Simulation summary

According to PET-OMAD-S (machine-learned potential), Rh3W (Pm-3m) has an arithmetic mean of the Voigt and Reuss shear moduli of 164.2 GPa, a Young's modulus (Voigt–Reuss–Hill average) of 415.5 GPa, a second-order elastic constant C11 of 464.0 GPa, a second-order elastic constant C12 of 210.0 GPa, a second-order elastic constant C44 of 195.1 GPa and a ν_VRH of 0.265.
At the PBEsol level, CdMgSSe (Pm) shows an arithmetic mean of the Voigt and Reuss shear moduli of 16.40 GPa, a Young's modulus (Voigt–Reuss–Hill average) of 44.66 GPa, a ν_VRH of 0.362, a polycrystalline longitudinal sound velocity of 4.314 km s⁻¹ and a speed of sound (shear waves, polycrystal) of 2.007 km s⁻¹.
At the PET-MAD-S 1.6 (machine-learned potential) level, In3Ga2P5 (Imm2) shows an arithmetic mean of the Voigt and Reuss shear moduli of 37.86 GPa, a Young's modulus (Voigt–Reuss–Hill average) of 96.13 GPa, a ν_VRH of 0.270, an empirically estimated Vickers hardness of 5.716 GPa, a polycrystalline longitudinal sound velocity of 5.146 km s⁻¹ and a speed of sound (shear waves, polycrystal) of 2.890 km s⁻¹.
At the PET-OMat-S (machine-learned potential) level, Cu6Ni4RhCo3 (Pm) shows an arithmetic mean of the Voigt and Reuss shear moduli of 72.78 GPa, a Young's modulus (Voigt–Reuss–Hill average) of 190.4 GPa, a maximum zone-centre vibrational frequency of the computational cell of 285.5 cm-1, a mixing energy relative to Co2Ni2Cu3 and Rh2Ni2Cu3 in the R-3m structure of 1.336 meV per atom, a ν_VRH of 0.308 and a polycrystalline longitudinal sound velocity of 5.325 km s⁻¹.
At the MACE-MPA-0 (machine-learned potential) level, ZnCdLa2SbPO2 (I212121) shows an arithmetic mean of the Voigt and Reuss shear moduli of 29.57 GPa, a Young's modulus (Voigt–Reuss–Hill average) of 78.03 GPa, a maximum zone-centre vibrational frequency of the computational cell of 460.3 cm-1, a mixing energy relative to La2CdZnSb2O2 and La2CdZnP2O2 in the P-4m2 structure of 19.30 meV per atom, a ν_VRH of 0.319 and a polycrystalline longitudinal sound velocity of 4.173 km s⁻¹.
At the HSE06 level, AlRuCaBaO6 (F-43m) (remark: not the ground state) shows an arithmetic mean of the Voigt and Reuss shear moduli of 109.5 GPa, a Young's modulus (Voigt–Reuss–Hill average) of 274.4 GPa, a largest single-site spin moment (m_max) of 1.769 μB, a ν_VRH of 0.253, a polycrystalline longitudinal sound velocity of 7.564 km s⁻¹ and a speed of sound (shear waves, polycrystal) of 4.348 km s⁻¹.
According to PET-OMAD-S (machine-learned potential), Ga3AlMg4Ba4 (I4mm) has an arithmetic mean of the Voigt and Reuss shear moduli of 12.14 GPa, a Young's modulus (Voigt–Reuss–Hill average) of 31.14 GPa, a maximum zone-centre vibrational frequency of the computational cell of 234.6 cm-1, a mixing energy relative to BaMgGa and BaMgAl in the P4/nmm structure of 1.516 meV per atom, a ν_VRH of 0.282 and a polycrystalline longitudinal sound velocity of 3.132 km s⁻¹.
According to PET-OMat-S (machine-learned potential), Mg2NiAg (P4/mmm) has an arithmetic mean of the Voigt and Reuss shear moduli of 28.37 GPa, a Young's modulus (Voigt–Reuss–Hill average) of 75.44 GPa, a second-order elastic constant C11 of 95.84 GPa, a second-order elastic constant C12 of 62.00 GPa, a second-order elastic constant C13 of 67.34 GPa and a second-order elastic constant C33 of 80.38 GPa.
According to PBEsol, Bi2CaO6 (P-31m) has an arithmetic mean of the Voigt and Reuss shear moduli of 40.48 GPa, a Young's modulus (Voigt–Reuss–Hill average) of 105.0 GPa, a second-order elastic constant C11 of 188.7 GPa, a second-order elastic constant C12 of 98.54 GPa and a second-order elastic constant C13 of 51.87 GPa.
At the PET-OMat-S (machine-learned potential) level, Ni4NbTaZr2Ge8 (I4mm) shows an arithmetic mean of the Voigt and Reuss shear moduli of 68.28 GPa, a Young's modulus (Voigt–Reuss–Hill average) of 175.2 GPa, a maximum zone-centre vibrational frequency of the computational cell of 268.3 cm-1, a mixing energy relative to ZrNbNi2Ge4 and ZrTaNi2Ge4 in the P4mm structure of 0.521 meV per atom, a ν_VRH of 0.283 and a polycrystalline longitudinal sound velocity of 5.172 km s⁻¹.
According to PET-OMat-S (machine-learned potential), Al2S2Se (I41md) has an arithmetic mean of the Voigt and Reuss shear moduli of 19.75 GPa, a Young's modulus (Voigt–Reuss–Hill average) of 48.00 GPa, a second-order elastic constant C11 of 65.00 GPa, a second-order elastic constant C12 of 12.94 GPa, a second-order elastic constant C13 of 13.15 GPa and a second-order elastic constant C33 of 47.10 GPa.
According to PET-MAD-S 1.6 (machine-learned potential), YNa2KBr5Cl (P1) has an arithmetic mean of the Voigt and Reuss shear moduli of 6.03 GPa, a Young's modulus (Voigt–Reuss–Hill average) of 16.15 GPa, a maximum zone-centre vibrational frequency of the computational cell of 240.3 cm-1, a mixing energy relative to KNa2YCl6 and KNa2YBr6 in the R3 structure of -2.100 meV per atom, a ν_VRH of 0.338 and a polycrystalline longitudinal sound velocity of 2.812 km s⁻¹.
At the rigid-ion Morse (force field) level, ordered Ba0.75Ca0.25O (Pm-3m) shows an arithmetic mean of the Voigt and Reuss shear moduli of 32.70 GPa, a Young's modulus (Voigt–Reuss–Hill average) of 83.51 GPa, a second-order elastic constant C11 of 146.5 GPa, a second-order elastic constant C12 of 20.38 GPa, a second-order elastic constant C44 of 20.38 GPa and a ν_VRH of 0.277.
At the MACE-MPA-0+D3(BJ) (machine-learned potential) level, SnZrBr6 (C2/m) shows an arithmetic mean of the Voigt and Reuss shear moduli of 10.75 GPa, a Young's modulus (Voigt–Reuss–Hill average) of 26.53 GPa and a ν_VRH of 0.234.
According to PBEsol, CoUBa2O6 (Fm-3m) has an arithmetic mean of the Voigt and Reuss shear moduli of 52.29 GPa, a Young's modulus (Voigt–Reuss–Hill average) of 138.4 GPa, a second-order elastic constant C11 of 196.1 GPa, a second-order elastic constant C12 of 97.65 GPa, a second-order elastic constant C44 of 54.46 GPa and a largest single-site spin moment (m_max) of 2.406 μB.
At the PET-OMAD-S (machine-learned potential) level, Ag2LaSrGe2 (P-3m1) (remark: doubtful: it relaxed to a cell whose proportions differ from the given one's by over 8%) shows an arithmetic mean of the Voigt and Reuss shear moduli of 33.05 GPa, a Young's modulus (Voigt–Reuss–Hill average) of 83.29 GPa, a second-order elastic constant C11 of 132.2 GPa, a second-order elastic constant C12 of 43.74 GPa, a second-order elastic constant C13 of 34.00 GPa and a second-order elastic constant C33 of 66.04 GPa.
According to PBEsol, Rb3Cd2Cl7 (I4/mmm) has an arithmetic mean of the Voigt and Reuss shear moduli of 10.34 GPa, a Young's modulus (Voigt–Reuss–Hill average) of 27.32 GPa, a second-order elastic constant C11 of 49.82 GPa, a second-order elastic constant C12 of 12.23 GPa and a second-order elastic constant C13 of 15.19 GPa.
At the PET-MAD-S 1.6 (machine-learned potential) level, Zr2Ge (P4/nmm) shows an arithmetic mean of the Voigt and Reuss shear moduli of 39.45 GPa, a Young's modulus (Voigt–Reuss–Hill average) of 105.3 GPa, a second-order elastic constant C11 of 124.8 GPa, a second-order elastic constant C12 of 100.1 GPa, a second-order elastic constant C13 of 75.00 GPa and a second-order elastic constant C33 of 213.8 GPa.
According to AM05, FeMgRb2H6 (P-3m1) has an arithmetic mean of the Voigt and Reuss shear moduli of 13.76 GPa, a Young's modulus (Voigt–Reuss–Hill average) of 34.10 GPa, a second-order elastic constant C11 of 38.45 GPa, a second-order elastic constant C12 of 12.38 GPa, a second-order elastic constant C13 of -1.26 GPa and a second-order elastic constant C33 of 112.7 GPa.
According to r2SCAN, K5CsH4F2 (C2/m) has an arithmetic mean of the Voigt and Reuss shear moduli of 12.06 GPa, a Young's modulus (Voigt–Reuss–Hill average) of 29.74 GPa, a mixing energy relative to K3H2F and Cs3H2F in the Immm structure of 16.24 meV per atom, a ν_VRH of 0.233, a polycrystalline longitudinal sound velocity of 3.894 km s⁻¹ and a speed of sound (shear waves, polycrystal) of 2.296 km s⁻¹.
According to PET-OMAD-S+D3(BJ) (machine-learned potential), SnCd2Cu4SiS2Se6 (Cm) has an arithmetic mean of the Voigt and Reuss shear moduli of 21.27 GPa, a Young's modulus (Voigt–Reuss–Hill average) of 58.15 GPa, a maximum zone-centre vibrational frequency of the computational cell of 457.7 cm-1, a mixing energy relative to Cu2CdSnSSe3 and Cu2CdSiSSe3 in the Cm structure of 7.915 meV per atom, a ν_VRH of 0.367 and a polycrystalline longitudinal sound velocity of 4.227 km s⁻¹.
According to MACE-MPA-0 (machine-learned potential), Zn3LaSi (Fmm2) has an arithmetic mean of the Voigt and Reuss shear moduli of 45.64 GPa, a Young's modulus (Voigt–Reuss–Hill average) of 113.9 GPa, a second-order elastic constant C11 of 131.3 GPa, a second-order elastic constant C12 of 32.09 GPa, a second-order elastic constant C13 of 58.71 GPa and a second-order elastic constant C33 of 115.2 GPa.
At the PBEsol level, ScYN2 (C2/m) shows an arithmetic mean of the Voigt and Reuss shear moduli of 139.5 GPa, a Young's modulus (Voigt–Reuss–Hill average) of 335.3 GPa, a ν_VRH of 0.202, a polycrystalline longitudinal sound velocity of 8.418 km s⁻¹, a speed of sound (shear waves, polycrystal) of 5.145 km s⁻¹ and a θ_D from elastic constants of 723.9 K.
According to MACE-MPA-0 (machine-learned potential), In3AlGaP2As3 (Pm) has an arithmetic mean of the Voigt and Reuss shear moduli of 26.32 GPa, a Young's modulus (Voigt–Reuss–Hill average) of 69.10 GPa, a maximum zone-centre vibrational frequency of the computational cell of 345.3 cm-1, a mixing energy relative to In3Ga2P2As3 and In3Al2P2As3 in the R3m structure of 0.089 meV per atom, a ν_VRH of 0.312 and an empirically estimated Vickers hardness of 3.975 GPa.